Computed values

Crystal & Method & Remark & Result \\
\hline
CuZn (110)/rutile-type titanium dioxide (110) & r2SCAN+rVV10 & - & interfacial spacing d 1.73 Å \\
AuGa on AlGaN2(0001) & r2SCAN with HSE06 band edges & this method failed its lab check & Schottky barrier Φn 1.68 eV; Schottky barrier Φp 2.50 eV \\